Substitutional Sn paired with interstitial Cr (Sn_Si–Cr_i) in elemental silicon (Si) (charge +1, spin 5/2, about C2v symmetry, nucleus: Si with 4 Si at 2.35 to 2.42 Å and 1 Cr at 2.74 Å, 2.74 Å from the atom with the most spin) was studied in HSE06 hybrid DFT (remark: the isotropic part lacks core polarization), where its smallest-magnitude principal value of the ²⁹Si hyperfine tensor equals -0.44 MHz, its ²⁹Si hyperfine parameter A2 (principal values ordered by magnitude) equals 3.61 MHz and its ²⁹Si A-tensor eigenvalue of greatest magnitude equals 4.11 MHz.

Within HSE06 hybrid DFT, Sc on Si's site next to interstitial F in 4H-SiC (P63mc) (4H polytype, charge -1, spin 1/2, on the quasi-cubic site of Si, about C1 symmetry, nucleus: Si with 4 C at 1.87 to 1.91 Å, 1.89 Å from the atom with the most spin) (remark: this charge is never the stable one; the isotropic part lacks core polarization) is found to have a smallest-magnitude principal value of the ²⁹Si hyperfine tensor of 26.0 MHz, a ²⁹Si hyperfine parameter A2 (principal values ordered by magnitude) of 27.0 MHz and a ²⁹Si A-tensor eigenvalue of greatest magnitude of 28.7 MHz.